Calculated properties

r2SCAN predicts that the (001) ordered Sn0.25Ge0.5Si0.25 surface (I-42d, tetragonal) (terminated by SnSi over 2 Ge, from the bulk band edges) has an E_vac − E_VBM of 4.5 eV.